BaCuAs in P63/mmc, r2SCAN structure; PBEsol + Boltzmann transport with a constant relaxation time (remark: the same calculation in r2SCAN missed its lab check on Hall coefficients for a constant mean free path; without dispersion, so weakly bound layers or chains may lie too far apart; it has a gap, or nearly one, in some functional, so may be no metal; the mean Hall coefficient's sign depends on the scattering that is assumed; so anisotropic that a polycrystal's value can lie far from the mean); ordinary weak-field Hall coefficient at 295 K (negative if electron-like) (field along a): -24.5 ×10⁻¹⁰ m³/C; ordinary weak-field Hall coefficient at 295 K (negative if electron-like) (field along c): 142 ×10⁻¹⁰ m³/C; ordinary weak-field Hall coefficient at 295 K (negative if electron-like) (averaged over directions): 31.1 ×10⁻¹⁰ m³/C
a-In-Zn-O (In:Zn = 1:2) containing an H_i defect, 156-atom supercell, sample 3, E_F at the CBM, referenced to ½H2; DFT (r2SCAN) (remark: a learned potential made the glass; the activation energy is too high, to judge by measurements); lowest formation energy plus long-range migration barrier (charge +1): -0.06 eV
(001)-oriented silicon with a chemisorbed hydrogen adlayer (2×1 reconstruction), neutral Sn atom on Si's site, periodic cell with a 2.36 nm² cross section; r²SCAN+rVV10; mean length of the Sn atom's bonds to the host (in the sixth atomic layer): 2.53 Å; mean length of the Sn atom's bonds to the host (in the ninth atomic layer): 2.53 Å
CH3C(CH2)CH2 on N-terminated ε-TaN(10-11); optB88-vdW//rev-vdW-DF2 (remark: the same calculation in rev-vdW-DF2 missed its lab check); formation energy (against CH4(g) and H2(g)): 1.69 eV
gaseous TiCl3(NEt2), name: trichloro(diethylamido)titanium; B2GP-PLYP-D3(BJ)//ωB97X-D3(BJ) (remark: not checked against measurements; the ion is at best metastable); adiabatic ionization energy: 8.60 eV
gaseous InMe(NCO)⁺, singlet, cation of: (isocyanato)(methyl)indium; ωB97X-D3(BJ); In-C distance (center to ligand): 2.074 Å; In-N distance: 1.918 Å; C-In-N angle: 175 degrees
reaction of H3PO4 with Sc(OH)2(H2O)–NHSc(OH)2(H2O) (model compound for ScN) that cleaves the Sc–N linkage in aqueous solution, microsolvated by 3 extra waters, 1 mol/L etchant, metal binds the entering ligand first; ωB97M-V/SMD//B3LYP-D4 (remark: this method missed its lab check; rough, as its top isn't a saddle; the metal has fewer neighbors than in many solids, so may react far more easily than its film; the metal may hold too few waters; ωB97M-V's barriers on metals are below measured ones; forms with a further bridge, which can be much lower, were left out); Gibbs energy barrier at 25 °C (largest rise from the reactants or any minimum reached first): 54.5 kJ/mol; log10 of the Eyring rate per bond in s⁻¹ (25 °C, 1 mol/L of etchant): 3.3
Ar–Ga pair (neutral atoms, isolated), lowest electronic state found, relative to the separated-atom limit; scalar-relativistic r²SCAN (remark: not checked against measurements); interaction energy (1.8 Å apart): 4.357 eV; interaction energy (2 Å apart): 2.177 eV; interaction energy (2.2 Å apart): 1.093 eV; interaction energy (2.4 Å apart): 0.538 eV; interaction energy (2.6 Å apart): 0.252 eV; interaction energy (2.8 Å apart): 0.106 eV
wurtzite AlN with Ca on 8.33% of the cation sites and Si on 8.33% of the cation sites, stress-free, one quasi-random Al40Ca4Si4N48 cell, lowest unconstrained path found for polarization reversal in 48 formula units; HSE06 on r²SCAN+rVV10 geometries (remark: not checked against measurements); switching barrier: 76.4 meV per formula unit
SiF2 + Br channel of gas-phase SiF2Br dissociation; PBE0-D3(BJ)//ωB97X-D3(BJ) (remark: not checked against measurements); bond dissociation energy at 0 K: 2.12 eV
cubic gallium arsenide, C substitutional on As, charge -1, Td symmetry, atom: the defect's C, with 4 Ga as neighbours; DFT (r2SCAN); on-site force constant (stiffest axis, with all other atoms held): 13.1 eV/Å²; on-site force constant (middle axis, with all other atoms held): 13.1 eV/Å²; on-site force constant (softest axis, with all other atoms held): 13.1 eV/Å²
Cl-Si(111) surface, reaction GeH4(g) + Cl* → GeH3* + HCl(g) (exchange with a surface group; the two bonds swap partners) at a surface Si atom, periodic cell with a 1.15 nm² cross section; transition-state theory on HSE06-D3(BJ)//r²SCAN+rVV10 with a ωB97M-V cluster correction (remark: not checked against measurements); log10 of the rate of crossing the barrier in s⁻¹ (from the gas at 1 Torr, per free site, 400 °C): -21.6; log10 of the rate of crossing the barrier in s⁻¹ (from the gas at 1 Torr, per free site, 600 °C): -15.9; log10 of the rate of crossing the barrier in s⁻¹ (from the gas at 1 Torr, per free site, 800 °C): -12.2; log10 of the rate of crossing the barrier in s⁻¹ (from the gas at 1 Torr, per free site, 1000 °C): -9.7